Simulation summary

According to r2SCAN+rVV10, amorphous Ge16Se75Te9 (remark: a learned potential made the glass) has a density of 4.37 g/cm3.
According to a learned potential, amorphous Ge13Si5Te72.2Se9.8 has a density of 5.152 g/cm3, an atomic number density ρ0 of 28.032 atoms/nm³ and a mean coordination number of 2.525.